DFT results

compound & space group & system & functional & substitutional energy [eV] \\
\hline
tetragonal BaTiO3 & P4mm & W substituting for Ti, 1 in 8 & r2SCAN meta-GGA & 3.7 \\